Computed values

- wurtzite AlN (P63mc), Sc on Al's site next to Zr on Al's site, charge 0, spin 1/2, about C1 symmetry, nucleus: Al with 4 N at 1.86 to 1.91 Å, 3.08 Å from the atom with the most spin: HSE06 (remark: the isotropic part lacks core polarization) isotropic hyperfine parameter a for ²⁷Al -3.09 MHz, ²⁷Al anisotropic hyperfine constant b (A∥ = a + 2b) 4.00 MHz
- corundum (aluminum oxide), nearest-neighbor C_Al–Mg_Al pair, charge +1, spin 1/2, about C1 symmetry, nucleus: Al with 6 O at 1.82 to 1.99 Å, 1.82 Å from the atom with the most spin: DD-PBE0 on HSE06 geometries (remark: the isotropic part lacks core polarization) isotropic hyperfine parameter a for ²⁷Al -27.9 MHz, ²⁷Al anisotropic hyperfine constant b (A∥ = a + 2b) 1.43 MHz